BiSc3Se2Te4, atomically thin sheet
functional: DFT (LDA)
remark: doubtful: it includes the strain energy of another functional's geometry
E_f: -1.01 eV per atom

Sc4Au4SnGe3 (space group P-43m)
functional: DFT-PBEsol
E_f: -0.76 eV per atom

Pt2Se3Te (space group P3m1)
functional: PET-OMat-S (machine-learned potential)
remark: doubtful: it includes the strain energy of another functional's geometry
E_f: -0.36 eV per atom

RuWO5 (space group Amm2)
functional: DFT-PBEsol
E_f: -1.65 eV per atom